Computed values

an O vacancy with added NH near the interface of amorphous Al2O3 on amorphous InGaZnO4, 2.4 Å into the amorphous InGaZnO4 from interface 1; HSE06 (remark: one site in one model; not checked against measurements); binding energy (positive if bound) relative to a free NH radical, charge +1 before and after: 3.57 eV; binding energy (positive if bound) relative to a free NH radical, charge 0 before and after: 5.01 eV
O vacancy with added NH near the interface of amorphous Al2O3 on amorphous InGaZn4O7, 0.1 Å into the amorphous Al2O3 from interface 1; HSE06 (remark: one site in one model; a nearby site is lower; a lower state of another sort isn't counted; a lower structure may be missing; the passivant doesn't stay bonded at the defect; not checked against measurements); E_bind relative to a free NH radical (Fermi energy at the CBM of amorphous InGaZn4O7, positive for exothermic binding): 4.74 eV